crystal  symmetry  functional  result
Sn3Ti5Zr  #193  r2SCAN  mean Bader basin volume (Zr) 17.3 Å³; mean Bader basin volume (Ti) 13.8 Å³; mean Bader basin volume (Sn) 28.0 Å³
Ag3Pd2Ba  #191  r2SCAN  mean Bader basin volume (Ba) 25.5 Å³; mean Bader basin volume (Pd) 20.0 Å³; mean Bader basin volume (Ag) 20.2 Å³
Cu2Ni2La3Ge2Si2  #71  r2SCAN  mean Bader basin volume (La) 21.6 Å³; mean Bader basin volume (Ni) 18.0 Å³; mean Bader basin volume (Cu) 14.6 Å³; mean Bader basin volume (Ge) 23.2 Å³; mean Bader basin volume (Si) 18.3 Å³
SnCo8Sc3  #156  r2SCAN  mean Bader basin volume (Sc) 10.5 Å³; mean Bader basin volume (Co) 14.3 Å³; mean Bader basin volume (Sn) 19.6 Å³
OsPbBa2O6  #2  r2SCAN  mean Bader basin volume (Ba) 23.6 Å³; mean Bader basin volume (Pb) 19.3 Å³; mean Bader basin volume (Os) 10.1 Å³; mean Bader basin volume (O) 13.7 Å³
GaRhNiTi  #216  r2SCAN  mean Bader basin volume (Ti) 9.3 Å³; mean Bader basin volume (Ni) 13.2 Å³; mean Bader basin volume (Rh) 18.4 Å³; mean Bader basin volume (Ga) 12.7 Å³
Co2TiSc2  #71  r2SCAN  mean Bader basin volume (Sc) 11.8 Å³; mean Bader basin volume (Ti) 14.5 Å³; mean Bader basin volume (Co) 21.9 Å³
YFePd6  P4/mmm  r2SCAN  mean Bader basin volume (Y) 13.0 Å³; mean Bader basin volume (Fe) 11.0 Å³; mean Bader basin volume (Pd) 17.1 Å³